DFT results

Mg2SiGeP2As2 (P1, triclinic), ordering with P1 symmetry, 58% of pairs unlike
functional: PBEsol+D3(BJ)
remark: doubtful: it includes the strain energy of another functional's geometry
ΔE relative to the C2 ordered structure (67% unlike pairs): -0.291 meV atom⁻¹